PbSn4SeTe4 in I4mm
functional: PBEsol
mean atomic volume: 30.7 Å³ per atom

Ir2CuZn3 in Cmmm
functional: PBEsol
mean atomic volume: 13.1 Å³ per atom

ordered RbCuSe0.5Te0.5 in P-6m2
functional: r2SCAN
mean atomic volume: 28.6 Å³ per atom

calcium zinc oxide Ca3ZnO4 in Cmmm, uniaxial strain ε = -2.4% along [001]
functional: r2SCAN
mean atomic volume: 12.6 Å³ per atom

Ba2NF in R-3m, at 2 GPa
functional: rev-vdW-DF2
mean atomic volume: 22.4 Å³ per atom

ordered Mg0.5Zn0.5Se0.5S0.5 in P1, -1.2% biaxial strain parallel to (001)
functional: PET-MAD-S 1.6 (machine-learned potential)
mean atomic volume: 22.0 Å³ per atom

Y2PdAg intermetallic in P4/mmm, -2% biaxial strain parallel to (110)
functional: r2SCAN
mean atomic volume: 22.2 Å³ per atom

Nb6IrSn intermetallic in Pm-3
functional: OFR2
mean atomic volume: 17.5 Å³ per atom